trigonal WMoTe4 in P-3m1, biaxially strained by +0.75% in the (0001) plane by HSE06@PBE => calculated minimum direct band gap 1.385 eV
ThRu2Ge2 in I4/mmm, -0.8% uniaxial strain along [110] by r²SCAN+rVV10 => N(E) within ~0.2 eV of E_F 0.443 states/eV per atom
orthorhombic TiIr3O8 in Cmmm by SCAN => N(E) within ~0.4 eV of E_F 0.392 states/eV per atom
wurtzite cadmium monosulfide in P6_3mc by mBJ => calculated band-gap energy 2.65 eV [lab value: band gap 2.4 eV (bulk)]